crystal, space group, system, functional, remark, result
monoclinic ordered Zn0.5Hg0.5Te, Cm, -, r²SCAN, -, lattice constant a 7.738 Å; lattice constant b 13.42 Å; lattice constant c 7.356 Å; density 6.799 g/cm³; mean distance to the nearest neighbour 2.694 Å; β of the conventional cell 90.01 °
orthorhombic ordered GeTe0.5Se0.5, Pmc2_1, "two-dimensional structure, 3-layer", rev-vdW-DF2, doubtful, ionization potential 4.28 eV
monoclinic BaSrZrTiO6, Pm, -, GGA-PBE, doubtful, hole mass (harmonic mean over directions) 1.389 m_e
monoclinic Ge2SiN4, P2_1/m, "(010) face, 7.6 Å thick", MACE-MPA-0+D3(BJ) (machine-learned potential), -, surface energy 2.34 J/m2